Simulation summary

We ran PET-OMat-S (machine-learned potential) on PbGe4SiN8 (space group No. 82) (-0.8% uniaxial strain along [001]) and found that its volume is 12.3 Å³ per atom.